Computed values

At the LDA level, magnesium silicon nitride (MgSiN2) (P-6m2) shows a DOS near EF (about ±0.2 eV) of 0.623 states/eV per atom and an average electron speed at the Fermi level of 2.087 10⁵ m/s.
According to PBE, WMoGeSi3 (P4mm) (+2% biaxial strain in the (001) plane) has a DOS near EF (about ±0.2 eV) of 0.111 states/eV per atom.
According to PBEsol, Pt2Mo-type Ni2Mo has a d_max from Ni to its first coordination shell of 2.590 Å.
According to PBEsol, YbSi (Cmcm) (+1.6% [100] uniaxial strain) has an applied uniaxial stress (σ > 0 for tension) of 1.362 GPa.
According to PBE, SiSn (C2/c) (+1% biaxial strain in the (001) plane) has a strain energy Es of 1.638 meV per atom and a direction-averaged in-plane stress σip (positive for tension) of 0.951 GPa.
According to PBE, AgCoMn2Sb2 (R3m) (-3% [11-20] uniaxial strain) has a DOS near EF (about ±0.2 eV) of 0.337 states/eV per atom, a near-EF spin polarization of 69.87 %, a maximum spin magnetic moment on a single atom of 3.844 Bohr magnetons, a strain energy Es of 3.719 meV per atom and an applied uniaxial stress (σ > 0 for tension) of -2.047 GPa.
At the GFN1-xTB (tight binding) level, ordered Al0.5Ga0.5P (P3m1) shows a volume of 22 A^3/atom.
According to PBEsol, GaInS3 (R32) (ε_biax = +1.6% in the (0001) plane, all other strains zero) has a mean NN distance of 2.505 Å, a shortest Ga–neighbor distance in the first coordination shell of 2.454 Å and a d_max from Ga to its first coordination shell of 2.551 Å.
According to r²SCAN+D3(BJ), aluminum monophosphide (AlP) (Pa-3) has a modulus of rigidity (Hill average) of 59.17 GPa, a Young's modulus E in the Hill approximation of 145.7 GPa, an elastic stiffness constant C11 of 166.0 GPa, an elastic stiffness constant C12 of 52.77 GPa and an elastic stiffness constant C44 of 60.93 GPa.
At the PBE level, Mg6S2Se3Te (P3m1) (remark: doubtful: it includes the strain energy of another functional's geometry) shows a heat of formation of -1.2 eV per atom.
According to PET-OMat-S (machine-learned potential), Y4InN5 (Immm) has a lowest zone-centre optic mode frequency (negative when imaginary) of 83.53 cm^-1.
At the r²SCAN+rVV10 level, AgLiCl2 (R-3m) (-2% [0001] uniaxial strain) shows an electron band mass of 0.40 m_0.
According to PBEsol+D3, Al2BiLaO6 (P4_2/mcm) (remark: doubtful: it includes the strain energy of another functional's geometry) has a ΔE vs. I-42m order of 1.560 meV per atom.
At the HSE06@PBE level, SnGe2S3 (Cm) shows a theoretical band-gap energy of 0.4 eV.
At the PBE level, D022-Ga3Ti (in the TiAl3 lattice) shows a theoretical band-gap energy of 0.0 eV. In the lab, unstrained Ga3Ti (tetragonal, I4/mmm) shows a band gap of 0 eV (a metal, no gap).
According to PBE, AlB3N2P2 (P3m1) has a theoretical Eg^dir of 0.964 eV.